DFT results

According to DFT-HSE06, substitutional rhenium on the silicon site (ReSi) in hexagonal Bi2Si3O9 (P63/m) (substituted fraction x = 1/6) (remark: doubtful: two programs disagree under PBEsol) has a substitution energy E_sub of 6.98 eV.
According to r2SCAN+D3(BJ)-ATM, the (010) face of monoclinic La2ScTiO6 (P21/c) (t_film = 11.3 Å) has a calculated bandgap energy of 0.61 eV.
According to DFT (LDA), substitutional lanthanum on the strontium site (LaSr) in monoclinic SrPt3P (C2/m) (substituted fraction x = 1/6) (remark: doubtful: the cells may differ in a second way, such as a distortion that only some of them made, so their differences needn't come from the stated change) has a near-Fermi-level density of states (DOS, window half-width ≈ 0.4 eV) of 0.399 states/eV per atom.
At the PBE0 level, monoclinic Ga2Al2P3Sb (Pm) shows a calculated maximum bandgap in the neighbourhood of the Fermi energy of 1.764 eV and a calculated energy gap between occupied and unoccupied states of 1.764 eV.
According to DFT-PBEsol, the (001) face of orthorhombic Au5Ag6Sn (Immm) (t_film = 18.4 Å) has an E_surf of 1.18 J/m^2.
At the DFT-HSE06 level, the (100) face of orthorhombic Au4Si (C2221) (t_film = 11.7 Å) shows a calculated bandgap energy of 0.00 eV.
According to optB86b-vdW, Sr2Mn4Si3Ge (Amm2) (remark: doubtful: it includes the strain energy of another functional's geometry) has an energy of mixing ΔE_mix (reference states: SrMn2Ge2 and SrMn2Si2, both in space group I4/mmm) of 0.860 meV/atom.
At the DFT-PBEsol level, substitutional zirconium on the strontium site (ZrSr) (next to 7 Zn) in orthorhombic Sr4MgZn3 (Pmm2) (substituted fraction x = 1/16) shows a near-Fermi-level density of states (DOS, window half-width ≈ 0.4 eV) of 0.904 states/eV per atom.
According to DFT (LDA), a sheet of CdGeBr4 (C2/m) (1 layer) has a calculated bandgap energy of 2.53 eV.
According to DFT-HSE06, rhombohedral Sr2BiI (R-3m) has a calculated minimum direct band gap of 1.603 eV.
At the DFT-r2SCAN level, substitutional sulfur on the phosphorus site (SP) in cubic RbK2P (Fm-3m) (substituted fraction x = 1/8) (remark: doubtful) shows a substitution energy E_sub of -0.48 eV.
According to r2SCAN+SOC, a neutral carbon vacancy defect (VC) in Hf3C2Sn MAX phase (36-atom supercell) has a near-Fermi-level density of states (DOS, window half-width ≈ 0.4 eV) of 0.317 states/eV per atom.
According to r2SCAN-L, Ag4Al (I4/m) has a near-Fermi-level density of states (DOS, window half-width ≈ 0.2 eV) of 0.284 states/eV per atom.
According to DFT-PBEsol, hexagonal Cu3Al (P63/mmc) has a near-Fermi-level density of states (DOS, window half-width ≈ 0.4 eV) of 0.306 states/eV per atom.
According to rVV10, a sheet of monoclinic Hf2Zr2VSe10 (C2/m) (2-layer) has a vacuum work function of 5.69 eV.
At the HISS level, the (100) surface of AuSn (Pnma) (13.0 Å film) shows a vacuum work function of 4.58 eV.
According to PBEsol+SOC, La2ZnVO6 (R-3) has a near-Fermi-level density of states (DOS, window half-width ≈ 0.2 eV) of 0.487 states/eV per atom, a largest local spin magnetic moment μ_spin of 0.906 μB and a max. abs. orbital moment on a single atom of 0.025 μB.
According to DFT-r2SCAN, a neutral nitrogen vacancy defect (VN) (site 3 of 7) in monoclinic InGa4Al2N7 (Cm) (42-atom supercell) has an avg. 1NN radial relaxation around the defect (+ outward, − inward) of -0.079 Å and a largest host-atom relaxation distance of 0.247 Å.
According to DFT-HSE06, substitutional palladium on the gold site (PdAu) (next to 6 Au and 6 Cu) in trigonal Au7Cu2 (P-31m) (substituted fraction x = 1/21) (remark: doubtful) has a substitution energy E_sub of -0.57 eV.
At the DFT-PBEsol level, ScAuSnS2Se (Cmcm) shows an electron effective mass m* of 0.33 m₀.
At the SevenNet-l3i5 (machine-learned potential) level, substitutional bismuth on the lead site (BiPb) (site 3 of 3) in trigonal Pb3HfZr2O9 (P3m1) (substituted fraction x = 1/9) shows a substitution energy E_sub of 0.79 eV.
According to r2SCAN+rVV10, the (110) face of orthorhombic TaRu (Cmmm) (t_film = 9.0 Å) has a calculated bandgap energy of 0.00 eV.
According to DFT-r2SCAN, the (100) face of tetragonal ThRuSi3 (I4mm) (t_film = 4.2 Å) has an E_surf of 1.56 J/m^2.
At the DFT-r2SCAN level, substitutional silver on the cadmium site (AgCd) (site 4 of 4) in orthorhombic Cd4ZnS4Se (Imm2) (substituted fraction x = 1/12) shows a substitution energy E_sub of 2.29 eV.
At the PBEsol+DMFT level, ZrV2WN2 (Pmma) shows a highest long-lived on-site d-electron moment in the paramagnetic (PM) phase of 0.242 μB, a highest instantaneous on-site magnetic moment of the d electrons of 1.841 μB and a quasiparticle mass enhancement factor m*/m_b of 1.227.
According to r2SCAN0, stannite Cu2CdSnS4 has a calculated energy gap between occupied and unoccupied states of 1.913 eV.
According to PET-MAD-S 1.6 (machine-learned potential), monoclinic BeCdHgTe3 (Cm) has an incompressibility of 43 GPa.
At the DFT-PBEsol level, La4RuCuAu2 (Pmm2) shows a near-Fermi-level density of states (DOS, window half-width ≈ 0.4 eV) of 0.798 states/eV per atom, a polycrystalline shear modulus in the Voigt-Reuss-Hill approximation of 18.49 GPa, a modulus of elasticity (Hill average) of 50.91 GPa, a maximum zone-centre phonon frequency ω_max of the modelled cell of 139.5 cm^-1, an energy of mixing ΔE_mix (reference states: La4RuCu3 and La4RuAu3, both in space group Pmm2) of 4.047 meV/atom and a Poisson's ratio (Hill) of 0.376.
According to rev-vdW-DF2, substitutional carbon on the nitrogen site (CN) in monoclinic ZnN2F2 (C2/m) (substituted fraction x = 1/14) (remark: doubtful: it includes the strain energy of another functional's geometry) has a substitution energy E_sub of 4.43 eV.
At the DFT-HSE06 level, the (10-10) surface of ScHf2N3 (P-3m1) (11.0 Å film) (remark: doubtful: it includes the strain energy of another functional's geometry) shows an E_surf of 3.03 J/m^2.
According to BEEF-vdW, substitutional zinc on the cobalt site (ZnCo) in L21 Co2FeAl (substituted fraction x = 1/16) (remark: doubtful: it includes the strain energy of another functional's geometry) has a substitution energy E_sub of 0.99 eV.
At the DFT-r2SCAN level, a neutral arsenic vacancy defect (VAs) (site 1 of 4) in triclinic In5AlAs4Sb2 (P1) (24-atom supercell, referenced to the pure elements) shows a formation energy of 2.46 eV.